DFT results

formula  case  functional  remark  zero-field splitting D (spin-spin part only) [MHz]  size of the zero-field splitting E (spin-spin part only) [MHz]
4H-SiC  Mg_Si defect, 4H polytype, charge 0, spin 1, on the quasi-cubic site of Si, about Cs symmetry  PBEsol on HSE06 geometries  such values missed their lab check; not corrected for spin contamination; values under 150 MHz may be the supercell's  1280  78